Calculated properties

According to r²SCAN+SOC, a $\mathrm{Nb_{Sc}}$ center in Sn$_{2}$Cu$_{5}$Sc [P4/mmm, #123] (1 of 4 replaced) has a density of states N(E) averaged over approximately E$_{F}$ ± 0.4 eV of 0.291 states/eV per atom.